## Ta (110) on LaScO3 (010)
r²SCAN+rVV10 results
remark: this method failed a lab check: a work of adhesion's change between two substrates
work of separation: 1.63 J/m^2
W_adh (upper limit 2 × metal surface energy): 1.63 J/m^2
wetting angle θ: 115 degrees

## Pmc21 AlInN2(010) [wurtzite (10-10)] on P3221 SiO2(10-10)
r²SCAN+rVV10 results
work of separation: 2.41 J/m^2
interface dipole: -0.56 eV

## film of NbAs (001) [I41md] on MgAg (100) [Pm-3m]
r²SCAN+rVV10 results
remark: the work of separation and contact potential missed their lab checks
work of separation: 1.27 J/m^2
ΔΦ (film relative to the substrate): 0.24 eV

## film of Cu3VSe4 (100) [P-43m] on HfO2 (001) [P42/nmc]
r²SCAN+rVV10 results
work of separation: 0.34 J/m^2

## film of MnTiO3 (0001) [R-3] on ZnSiO3 (100) [C2/c]
r²SCAN+rVV10 results
work of separation: 1.55 J/m^2
interface dipole: -0.11 eV

## film of SrN2O6 (100) [Pa-3] on Cu3TaSe4 (100) [P-43m]
r²SCAN+rVV10 results
work of separation: 0.15 J/m^2
interface dipole: -1.24 eV

## film of Al (111) [Fm-3m] on AuSn (0001) [P63/mmc]
r²SCAN+rVV10 results
work of separation: 1.88 J/m^2

## Fm-3m SnTe(100) on Ia-3 In2O3(100)
r²SCAN+rVV10 results
work of separation: 0.96 J/m^2
interface dipole: -0.70 eV

## K(110) on LiAlO2(100) (γ-LiAlO2 structure)
r²SCAN+rVV10 results
remark: this method failed a lab check: a work of adhesion's change between two substrates
work of separation: 0.30 J/m^2
W_adh (upper limit 2 × metal surface energy): 0.30 J/m^2
wetting angle θ: 10 degrees

## film of HfB12 (111) [Fm-3m] on BaAgP (0001) [P63/mmc]
r²SCAN+rVV10 results
remark: this method failed a lab check: work of separation
work of separation: 1.14 J/m^2

## film of NbP (001) [I41md] on Ge (111) [Fd-3m]
r²SCAN+rVV10 results
remark: this method failed a lab check: work of separation
work of separation: 1.55 J/m^2

## CuZn (110) on rutile-structured TiO2 (110)
r²SCAN+rVV10 results
remark: this method failed a lab check: a work of adhesion's change between two substrates
work of separation: 0.76 J/m^2
W_adh (upper limit 2 × metal surface energy): 0.76 J/m^2
wetting angle θ: 122 degrees